First-principles data

W<sub>3</sub>MoSSe<sub>7</sub> [No. 156]; PBE0@PBE; calculated bandgap 1.9 eV
SnZn<sub>3</sub>Te<sub>4</sub> [No. 123], at a pressure of 1 GPa; DFT (LDA); calculated bandgap 0.0 eV
InNbO<sub>4</sub> [No. 13], [001], [010] shear strain component = +3.6%; HSE06@PBE; calculated bandgap 4.9 eV
MoReTe<sub>4</sub> [No. 187]; DFT-PBE; calculated bandgap 0.0 eV